We ran LDA on CsAu2Br3 (Cmcm) and found that its formation enthalpy is -0.8 eV per atom.
We ran LDA on CuNi2Ru3 (P3m1) and found that its theoretical band gap is 0.0 eV.